Calculated properties

compound; case; theory; remark; vacuum level at the polarization's positive face minus that at its negative face [eV]
substrate-free HfO2 film with a thickness of 5 cation layers, cut parallel to the (111) plane of the polar Pca21 crystal; polar axis [001], F-substituted surfaces, 2 O per 45 Å² on each face exchanged for 2 F apiece; PBEsol on r2SCAN+rVV10 geometries; "not checked against measurements; it may have no barrier to the lower form; only metastable"; -1.50